Computed values

When an O atom (bonded to 3 Ga; 3.96 Å from the defect) at interstitial H (charge -1; as a hydroxyl; nearest metals Zn at 2.4 Å, Zn at 2.6 Å, In at 2.8 Å, Zn at 3.2 Å and In at 3.3 Å) in amorphous InGaZnO4 of low density (5.53 g/cm³) is calculated with LAK on r2SCAN geometries (remark: such values missed their lab check; a learned potential made the glass; metals trap two of the electrons, and in HSE06 such forms are almost never as stable as charge +1), the ¹⁷O quadrupole coupling constant (C_Q) is 4.96 MHz.
We ran r2SCAN on r2SCAN+rVV10 geometries on a C atom (in CH3; bonded to 3 H, and to O of the surface) of reacted CH2 (turned into CH3 (with H from the slab, on O)) on (101) surface of α-cristobalite SiO₂ with a single-silanol density of 4.9 nm⁻² (coverage 0.61 per nm²) (remark: other products may be lower) and found that its ground-state partial charge on C from Bader analysis is 0.50 e, its atoms-in-molecules (AIM) charge on C with the core vacancy present and its charge counted is -0.58 e and its number of electrons gained by the adsorbate on core-hole formation from Bader analysis, which overestimates the charge transfer is 0.59.